r²SCAN+rVV10 run on CaTlI3 [P21/m], nanosheet, 4 monolayers finished: average nearest-neighbor distance ⟨dNN⟩ = 3.154 Å, height difference Δz between the highest and lowest atoms = 25.40 Å, mean interlayer distance = 7.067 Å